Hf3Rh2CuGaAl2 [Amm2], (010) slab, 6.2 Å film; DFT-PBEsol (remark: doubtful); density of states within about 0.2 eV of the Fermi energy 0.857 states/eV per atom
Ti3InN [C2/m], (100) surface, 17.7 Å film; r²SCAN+SOC; density of states within about 0.2 eV of the Fermi energy 0.751 states/eV per atom
TaCo4Ga3 [I4/mmm], (100) slab, 4.1 Å film; PBEsol+SOC; density of states within about 0.2 eV of the Fermi energy 1.069 states/eV per atom; highest spin moment of any atom 0.033 μ_B
MnAu3, slab model of the (0001) surface, about 9 Å thick, with Pd for the outermost Au; DFT-PBEsol (remark: doubtful); density of states within about 0.2 eV of the Fermi energy 0.404 states/eV per atom; spin polarization ratio near the Fermi energy -13.44 %
CoPdSb2 [P-3m1], (10-10) slab, 13.7 Å film; DFT-PBEsol; density of states within about 0.2 eV of the Fermi energy 0.639 states/eV per atom
BaScAu [P4/nmm], (101) slab, 12.1 Å film; HSE03+SOC; density of states within about 0.2 eV of the Fermi energy 1.066 states/eV per atom
BaNiSn2 [R-3m], (11-20) slab, 8.7 Å film; rMS-RPBEl (remark: doubtful); density of states within about 0.2 eV of the Fermi energy 0.638 states/eV per atom
RhCo2 [P4/nmm], (100) slab, 6.5 Å film; DFT-PBEsol; density of states within about 0.2 eV of the Fermi energy 1.403 states/eV per atom; spin polarization ratio near the Fermi energy -34.79 %; highest spin moment of any atom 1.879 μ_B
FeCo2 [P-3m1], (11-20) surface, 7.9 Å film; DFT-r2SCAN; density of states within about 0.2 eV of the Fermi energy 0.589 states/eV per atom; spin polarization ratio near the Fermi energy -54.26 %; highest spin moment of any atom 3.171 μ_B
V5Ru6Zn [Cmmm], (010) slab, 6.3 Å film; DFT-r2SCAN; density of states within about 0.2 eV of the Fermi energy 1.108 states/eV per atom
MnAuAg [I4mm], (110) surface, 9.4 Å film; HSEsol; density of states within about 0.2 eV of the Fermi energy 0.345 states/eV per atom; spin polarization ratio near the Fermi energy -15.21 %; highest spin moment of any atom 4.601 μ_B
LiUN2 [I4_1/amd], (001) slab, 5.5 Å film; DFT (LDA); density of states within about 0.2 eV of the Fermi energy 1.511 states/eV per atom; spin polarization ratio near the Fermi energy 95.84 %; highest spin moment of any atom 0.798 μ_B
Mn2FeGa [F-43m], (110) slab, 4.0 Å film; HISS; density of states within about 0.2 eV of the Fermi energy 0.308 states/eV per atom; spin polarization ratio near the Fermi energy 37.82 %; highest spin moment of any atom 4.186 μ_B
LaYRuCu [F-43m]; optB86b-vdW; density of states within about 0.2 eV of the Fermi energy 0.690 states/eV per atom; ⟨v_F⟩ 4.510 10⁵ m/s
LaRu [P6_3/mmc], (11-20) slab, 9.7 Å film; HISS (remark: doubtful); density of states within about 0.2 eV of the Fermi energy 0.465 states/eV per atom
Mg3RhCu2In3 [P-62m], (10-10) slab, 13.1 Å film; DFT-r2SCAN (remark: doubtful); density of states within about 0.2 eV of the Fermi energy 0.350 states/eV per atom